Calculated properties

bilayer of α-In2Se3 (fourfold side down) in AbBcA CbBaC stacking, sites lettered from the bottom, anions in capitals
functional: DFT-LDA
remark: not checked against measurements; rough, as the gap is nearly or fully closed; a layer's own planes slip at some shifts, so it may keep its form only by symmetry
energy relative to AbBcA BaAcB stacking: -1.40 meV per unit cell
interlayer separation measured between the facing planes of atoms: 2.832 Å
electrostatic potential offset between vacuum plateaus (top minus bottom): -2111.1 mV
in-plane rigid-layer mode frequency: 13.7 cm-1
interlayer breathing mode of rigid layers: 23.2 cm-1

Ru(0001) surface with a 1/4 ML p(2×2) oxygen adlayer in hcp hollow sites, reacted AlMe3 (split into C2H6Al (on O and Ru) and CH3 (on Ru)), coverage 0.99 per nm²
functional: r2SCAN on r2SCAN+rVV10 geometries
remark: other products may be lower
work function after adsorption: 4.52 eV

TaFeP (Pnma), r2SCAN structure, axes b < a < c
functional: r2SCAN with spin–orbit coupling
G/A (ballistic) across (111): 0.199 ×10¹⁵ S/m²

B2 ScCu (Pm-3m)
functional: RPBE + Boltzmann transport with electron-phonon scattering
remark: the same calculation in r2SCAN missed its lab check on Hall coefficients for a constant mean free path
ordinary Hall coefficient R$_0$ in the weak-field limit at 295 K (negative for electron-like carriers): 0.400 ×10⁻¹⁰ m³/C
Hall mobility limited by electron-phonon scattering at T = 295 K: 2.1 cm²/Vs

HF adsorbed on bare α-Al2O3(1-102), coverage 0.82 per nm², reacted: split into F (on Al) and H (on O), 1 F-H bond opened
functional: r2SCAN+rVV10
shortest F_ads–Al_surf bond distance: 1.72 Å
shortest H_ads–O_surf bond distance: 0.99 Å
d$_{min}$(H···F) for O-H···F hydrogen bonds donated by the surface: 1.75 Å

monoclinic β-Ga$_2$O$_3$ (C2/m) with 8.33% of the Ga atoms replaced by Sc (3.2×10²¹ cm⁻³), periodic array of neutral dopants, site beside 6 O, at the undoped r2SCAN lattice, no spin-orbit coupling
functional: HSE06 on r2SCAN geometries
remark: not checked against measurements
mean energy of the Sc d level in the conduction band relative to the VBM: 7.40 eV
bottom of the Sc d level in the conduction band, measured from the valence band maximum: 7.11 eV
top of the Sc d states in the conduction band, measured from the valence band maximum: 7.86 eV
Sc d-level occupancy (level in the CB): 0.0 %
dopant (Sc) contribution to the Sc d level within the conduction band (CB): 73 %

decomposition of adsorbed COH to adsorbed OH and adsorbed atomic carbon on the Pt(111) surface
functional: rev-vdW-DF2
r(C···O) of the scissile bond in the transition structure: 2.21 Å
transition-state imaginary-mode wavenumber with immobile slab atoms, sign dropped: 163 cm-1
net Bader charge on the adsorbate in the activated complex: -0.48 e
zero-point energy correction to the forward activation energy: -0.05 eV

gas-phase dissociation SiMe(CF3) → Si(CF3) + CH3
functional: ωB97M-V//ωB97X-D3(BJ)
remark: not checked against measurements
bond dissociation energy at 0 K: 3.36 eV

the seventh intermediate in the aqueous cleavage of the Si-N bond of Si(NH2)F2-NHSiH3 (a cluster model of silicon nitride) by water (helped by H3PO4), 3 further explicit waters, etchant at 1 mol/L, associative path; at this point: adduct
functional: B3LYP-D4/C-PCM
r(Si–N_leaving): 1.969 Å

gas-phase dissociative ionization e⁻ + Sn(dmamp) → Sn + dmamp⁺ (rearranged) + 2 e⁻, dmamp: 1-dimethylamino-2-methyl-2-propoxo
functional: PBE0-D3(BJ)//ωB97X-D3(BJ)
remark: not checked against measurements; an atom's spin-orbit lowering may be too small
reaction threshold energy from thermochemistry at 0 K: 8.43 eV

otherwise H-covered Si(110), band of the bend of SiH bonded to three Si (4 modes per cell) at the reacting site after the step Cl* + H* → HCl(g) (at two bonded surface atoms (Si-Cl and Si-H)), 1.3 nm² cell
functional: r2SCAN+rVV10
remark: the product may have lower forms
lowest harmonic frequency in the band: 617 cm-1
harmonic wave number of the uppermost mode in the band: 636 cm-1

HfO$_2$/SiO$_2$/strained-Si$_{0.75}$Ge$_{0.25}$(001) stack (Si in-plane lattice parameter), Si atom (bonded to 4 Si at 2.34 to 2.36 Å; 2.6 Å from the defect's centre; 7.2 Å into the Si0.75Ge0.25 from the Si0.75Ge0.25/SiO2 interface at the channel's lower face) at interstitial H (charge -1; 7.5 Å into the Si0.75Ge0.25 from the Si0.75Ge0.25/SiO2 interface at the channel's lower face) in a stack
functional: PBEsol ΔSCF on HSE06 geometries
remark: atoms' shifts narrowly missed their lab check; one small model of the interface; the alloy is an ordered stand-in; the frozen core made Si's shifts 12% too large in test molecules
ΔE$_B$(Si 2p) relative to the same atom in the defect-free system: -0.40 eV
Si 2p binding-energy shift excluding final-state screening, vs. the same atom with no defect: -0.37 eV
contribution of final-state screening to the silicon 2p XPS shift compared with the same atom without the defect: -0.03 eV

cobalt-containing Σ = 5 (001) twist boundary in face-centred cubic Rh, 1.38 solute atoms per nm²
functional: r2SCAN meta-GGA
remark: this method missed its lab check
solute segregation energy from its most stable site in bulk Rh to the most favourable segregation site (negative for exothermic segregation): -0.15 eV

an extra Ru atom in amorphous In2O3, charge 0, mean over cells' lowest sites
functional: r2SCAN meta-GGA
remark: a learned potential made the glass; charge or spin leaves the guest in some cells
Bader charge on the Ru atom: 1.03 e
net spin moment: 0 μB

freestanding (111)-oriented ZrO$_2$ thin film 8 cation layers thick, cut from the ferroelectric orthorhombic Pca2_1 phase, polar axis c, with 4 H2O taken up on each face and 1 × (H⁺ taken off on the positive face and H⁺ added on the negative face) per 46 Å² cell
functional: r2SCAN+rVV10
remark: the same calculation in HSE06 missed its lab check; some molecules are loosely bound and turn easily; sensitive to the arrangement of H; the k-mesh can miss a band edge
ionisation energy I from bulk E$_v$ at the surface with positive bound charge: 6.30 eV
ionisation energy from the bulk band edge (polarisation's negative face): 5.34 eV

amorphous InGaZnO4 of low density (5.53 g/cm³), Ga atom (bonded to 6 O; to 5 O without the defect; 2.49 Å from the defect) at interstitial H (charge -1; as a hydroxyl; nearest metals Ga at 2.4 Å, Ga at 2.5 Å, Zn at 2.5 Å, Zn at 2.7 Å and In at 2.9 Å)
functional: r2SCAN meta-GGA
remark: not checked against measurements; a learned potential made the glass; metals trap two of the electrons, and in HSE06 such forms are almost never as stable as charge +1; includes a lasting rearrangement of the glass; without the cell's charged background, about 0.2 eV higher per unit of positive charge; with the core hole its sign may differ
initial-state chemical shift of the Ga 1s binding energy from its mean in the defect-free film: 0.49 eV
initial-state chemical shift of the Ga 1s XPS binding energy from the same atom's defect-free value: -0.03 eV

w-CoO(0001) with a bridging OH density of 5.7 × 10¹⁴ cm⁻² (Co native oxide model), full inhibitor layer of pyridine (bound by pyridine → pyridine*), 1.40 nm² cell, 2.8 molecules per nm²
functional: optB88-vdW//r2SCAN+rVV10
remark: r2SCAN+rVV10 missed its lab check on layers' densities and losses; this layer may not form; this method nearly closes the oxide's gap
total reaction energy of the layer divided by its number of molecules: -1.30 eV

reaction H$_2$O$_2$ + GeF$_3$(OSiH$_3$) → GeF$_3$(OOH) + SiH$_3$(OH) in aqueous solution, undissociated molecules at 1 mol/L in pure water, no explicit solvent
functional: ωB97M-V/C-PCM//B3LYP-D4
remark: checked against only a few measurements
ΔG$_{rxn}$ at 25 °C: 29.9 kJ/mol

interstitial oxygen in a stack of amorphous Al$_2$O$_3$ sandwiched between W(110) electrodes, 2.2 Å from the electrode's outer plane at interface 1, 8.8×10¹³ per cm²
functional: LAK
remark: one site in one model; another form of the defect shifts it differently; includes a wider rearrangement of the stack; only its sign was checked against measurements
change in electron barrier height, ΔΦ$_B$,n (positive = higher EWF): 0.44 eV

amorphous InGaZnO_x (In/Ga/Zn molar ratio 3/1/1), O atom (bonded to 1 In, 1 Ga and 1 Zn; 2.38 Å from the defect) at an O vacancy holding two H (charge 0; as two H on metals; the missing O was bonded to 1 In and 3 Zn; nearest metals Zn at 1.9 Å, Zn at 2.1 Å, In at 2.1 Å, Zn at 2.8 Å and Zn at 3.3 Å)
functional: HSE06 on r2SCAN geometries
remark: such values missed their lab check; a learned potential made the glass
¹⁷O quadrupolar coupling constant C_Q: 4.36 MHz

freestanding (001)-oriented tetragonal HfO$_2$ (P42/nmc) thin film with a thickness of 6 cation layers, indexed on a 3.6 × 3.6 × 5.2 Å cell, with 2 H2O taken up on each face per 25 Å² cell
functional: r2SCAN+rVV10
remark: not checked against measurements; the film left that phase as it relaxed, and what it became depends on the search
slab energy in excess of the bulk crystal and free H$_2$O at 0 K, divided by the total area of both surfaces: -0.365 J m-2
energy with respect to the bulk monoclinic (P21/c) phase and isolated H$_2$O at 0 K: 31.4 meV per cation

amorphous In-Ga-Zn oxide (In:Ga:Zn = 5:1:6), In atom (neighbours O at 2.07, 2.07, 2.08 and 2.15 Å; nearest metal In at 3.11 Å; 2.02 Å from the defect) at an O vacancy (charge +1; the missing O was bonded to 2 In and 2 Zn; nearest metals Zn at 2.0 Å, In at 2.0 Å, In at 2.1 Å, Zn at 2.2 Å and Zn at 3.1 Å)
functional: HSE06 on r2SCAN geometries
remark: a learned potential made the glass; it may ionize in a larger cell; this form is never the stable one in HSE06
N$_s$↑ − N$_s$↓ in the atom's PAW sphere: 0.011 electrons
atomic p spin population (PAW sphere): 0.008 electrons
d spin density integrated over the atom's PAW sphere: 0.005 electrons

the aqueous cleavage of the In-O bond of InF2(H2O)-OIn(OH)2(H2O) (a cluster model of In2O3) by OH⁻, 3 further explicit waters, etchant at 1 mol/L, hydrolysis
functional: ωB97M-V/C-PCM//B3LYP-D4
remark: this method missed its lab check; the change with temperature is unreliable; the metal has fewer neighbors than in many solids, so may react far more easily than its film; the metal may hold too few waters; ωB97M-V's barriers on metals are below measured ones; forms with a further bridge, which can be much lower, were left out
log10 k (Eyring, per bond, k in s⁻¹, 80 °C, 1 M etchant): 6.0

Si–O bond hydrolysis of the low-k SiCOH model cluster Si(CH$_3$)(OH)$_2$-OSiH$_3$ in liquid water, 3 further explicit waters, in pure water, associative path
functional: PBE0-D3(BJ)/SMD//B3LYP-D4
remark: this method missed its lab check; the change with temperature is unreliable
decadic logarithm of the Eyring–Polanyi rate per bond in s⁻¹ at 80 °C in neat water: -3.9
decadic logarithm of the Eyring–Polanyi rate per bond in s⁻¹ at 160 °C in neat water: -2.6

the reaction SiH3SiHSiH3* → SiH3SiH* + SiH3* on Si-terminated ZrSi2(021) (axes c < a < b)
functional: optB88-vdW//rev-vdW-DF2
remark: not checked against measurements; a bond is so stretched that an adsorbate may be little more than its pieces
reaction energy with each species adsorbed separately: -0.80 eV

outward transport of fluorine atoms at the CoSi$_2$ (111) facet terminated by silicon, 2.0 F atoms/nm², from its most stable site up to 2.58 Å deep to that on the surface
functional: BEEF-vdW + harmonic transition-state theory on rescaled rev-vdW-DF2 geometries and vibrations
remark: not checked against measurements; the thin clean slab is slightly more stable with its upper planes slid; the saddle leads to a state with a displaced host atom
log10 of the rate coefficient in 1/s at 200 °C: 4.5
log10 of the rate coefficient in 1/s at 300 °C: 6.0
log10 of the rate coefficient in 1/s at 400 °C: 7.0

AlN, V$_\text{Al}$–Ge$_\text{Al}$, in its lowest form at each charge
functional: HSE06 hybrid DFT
remark: not checked against measurements
defect relaxation volume in charge state -1 at E$_F$ = E$_{VBM}$: 4.1 Å³
relaxation volume in charge state -1 with the Fermi level at the conduction band minimum: -2.9 Å³
gradient of formation energy against tensile biaxial strain, (001) plane, charge -1, p-type limit (E$_F$ at VBM): -247 meV/%
strain derivative of the defect formation energy for uniaxial stress along [100] (tensile strain positive), charge state -1, E$_F$ at the VBM, minimum over defect orientations: -89 meV/%
strain coefficient of the formation energy (tension positive) for uniaxial loading along [100] with free lateral relaxation, most positive over orientations, charge -1, Fermi level at E$_V$: -87 meV/%

InAs, Y$_\text{In}$ defect
functional: HSE06 hybrid DFT
remark: this method missed its lab check
single stable charge state of the dopant: 0.00 e

BaAg2 (P6/mmm)
functional: RPBE
lattice parameter along the a axis: 5.001 Å
c lattice constant: 4.485 Å

amorphous In-Ga-Zn oxide (In:Ga:Zn = 1:3:6), H atom (neighbours Zn at 1.76 Å (which has 3 O), Zn at 1.80 Å (4 O); nearest O at 2.22 and 2.30 Å) with the most spin in its sphere at interstitial H (charge 0; as H on metal; nearest metals Zn at 1.8 Å, Zn at 1.8 Å, Ga at 2.4 Å, Ga at 2.7 Å and Zn at 3.0 Å)
functional: HSE06 on r2SCAN geometries
remark: a learned potential made the glass; the structure isn't a minimum in HSE06; this form is never the stable one in HSE06
A$_{iso}$(¹H): 946 MHz
¹H hyperfine interaction along the principal axis of weakest coupling: 945 MHz
principal ¹H hyperfine coupling constant of intermediate magnitude: 946 MHz
¹H A-tensor principal value (largest by absolute value): 948 MHz

a-HfO$_2$ with W(110) top and bottom electrodes, Hf atom (bonded to 4 O at 2.00 to 2.04 Å and 1 W at 3.18 Å; 2.5 Å into the amorphous HfO2 from the electrode's outer plane) in a stack
functional: r2SCAN ΔSCF
remark: atoms' shifts narrowly missed their lab check; one small model of the interface; the stack has a lower, rebuilt form; a final state screened by an electron from the metal, up to 1 eV under the poorly screened one; the shift's zero is unsure by a few tenths of an eV; the frozen core made Hf's shifts 21% too large in test molecules
Hf 4f core-electron binding energy shift (ΔCEBE), zeroed at the mean for amorphous HfO$_2$ lying 3 to 5.5 Å from the metal: -0.92 eV

V_O defect in the interface region of a-ZrO$_2$ on a-Al$_2$O$_3$, 0.1 Å into the amorphous Al2O3 from interface 1, at a site bonded to 1 Al + 2 Zr
functional: HSE06 hybrid DFT
remark: one site in one model; the glass itself may hold the carrier; the defect moves or rebonds away from this site; this method missed its lab check
thermodynamic transition level ε(+1/-1) relative to the valence band maximum of amorphous ZrO$_2$: 4.91 eV
(+1/-1) charge transition level below the CBM of amorphous ZrO$_2$: 0.15 eV
thermodynamic transition level ε(+1/-1) relative to the valence band maximum of amorphous Al$_2$O$_3$: 4.96 eV
(+1/-1) charge transition level below the CBM of amorphous Al$_2$O$_3$: 0.48 eV